{"formula": "0.25 ML O(hcp)/Ru(0001)-(2×2)", "case": "surface Ru atom (bonded to O and 9 Ru, and to Cl of the adsorbate; 1.1 Å below the adsorbate-free surface's top heavy atom; one of 2 alike) beside reacted MoOCl4 (split into Cl3MoO (on O and Ru) and Cl (on Ru)), at a coverage of 0.99/nm²", "xc": "RPBE ΔSCF on r²SCAN+rVV10 geometries", "remark": "its lab check passed, but had no case like this; other products may be lower", "Ru 3d5/2 core-electron binding energy (CEBE) from EF on a scale anchored to one measured line [eV]": 280.14, "Ru 3d5/2 BE shift from the substrate signal [eV]": 0.15}
{"formula": "RuAl(110) (clean surface)", "case": "surface Ru atom (bonded to 6 Al and 4 Ru, and to Cl of the adsorbate; 0.1 Å above the adsorbate-free surface's top heavy atom) beside intact adsorbed PCl3, at a coverage of 1.00/nm²", "xc": "PBEsol ΔSCF on r²SCAN+rVV10 geometries", "remark": "its lab check passed, but had no case like this; its calibration, in a metal, may not carry over; at best metastable, as a reacted form is lower", "Ru 3d5/2 core-electron binding energy (CEBE) from EF on a scale anchored to one measured line [eV]": 278.80}
{"formula": "clean (111) surface of platinum", "case": "Ru atom (in C10H9Ru; bonded to 10 C, and to Pt of the surface) of the adsorbed product of the step RuCp2 → C10H9Ru* + H* (RuCp2 dissociates at a C-H bond of a ring), at a coverage of 0.94/nm²", "xc": "PBEsol ΔSCF on r²SCAN+rVV10 geometries", "remark": "its lab check passed, but had no case like this; the program warned about the relaxation's electronic state; its calibration, in a metal, may not carry over; the product may have lower forms; less sure for a transition metal in a compound", "Ru 3d5/2 core-electron binding energy (CEBE) from EF on a scale anchored to one measured line [eV]": 280.34}